Calculated properties

crystal & symmetry & theory & result \\
\hline
La3 O6 Rh1 & R$\bar{3}$, #148 & r²SCAN & hole effective mass in the ab plane 10 m_0; hole mass parallel to the c-axis 9.7 m_0 \\
Li2 Pb3 S6 U1 & C2/m, #12 & r²SCAN & hole effective mass along a 5.3 m_0; effective mass of holes along c* 6.9 m_0; b-axis hole mass m$_h$,b 11 m_0 \\
H1 Si3 & R$\bar{3}$m, #166 & r²SCAN+rVV10 & hole effective mass in the ab plane 0.34 m_0 \\
K1 Li3 O4 Pb1 & P$\bar{1}$, #2 & r²SCAN & m*$_h$ (7° off [110]) 2.3 m_0; m*$_h$ (16° off [01$\bar{1}$]) 12 m_0; m*$_h$ (19° off [1$\bar{1}$$\bar{1}$]) 18 m_0 \\
Ag1 Na2 Pa1 Te4 & P2/m, #10 & r²SCAN+rVV10 & hole eff. mass (16° from a) 0.39 m_0; b-axis hole mass m$_h$,b 0.85 m_0; effective hole mass along a direction tilted 16° from the normal to the a–b plane 1.6 m_0 \\
K3Pm2YSe6 & C2/m & r²SCAN+rVV10 & b-axis hole mass m$_h$,b 0.53 m_0; hole effective mass along a 0.53 m_0; effective mass of holes along c* 2.8 m_0 \\
Cl6 Cs1 Rb2 Y1 & P2$_1$/c, #14 & r²SCAN+rVV10 & effective hole mass along a direction tilted 7° from the normal to the a–b plane 4.6 m_0; b-axis hole mass m$_h$,b 20 m_0; hole eff. mass (7° from a) 21 m_0 \\
As1 K1 Na1 Rb1 & P$\bar{3}$m1, #164 & r²SCAN+rVV10 & hole effective mass in the ab plane 2.5 m_0; hole mass parallel to the c-axis 3.8 m_0 \\
Sr5Bi3N & I4/mcm & r²SCAN+rVV10 & hole effective mass in the ab plane 2.5 m_0; hole mass parallel to the c-axis 4.0 m_0 \\
Au1 Br3 I2 Rb6 & C2/m, #12 & r²SCAN+rVV10 & b-axis hole mass m$_h$,b 1.9 m_0 \\
Ge1 I6 K2 O18 & R$\bar{3}$, #148 & r²SCAN & hole effective mass in the ab plane 8.4 m_0 \\
Ba2RhTeO6 & R-3m & r²SCAN & hole effective mass in the ab plane 0.29 m_0; hole mass parallel to the c-axis 2.1 m_0 \\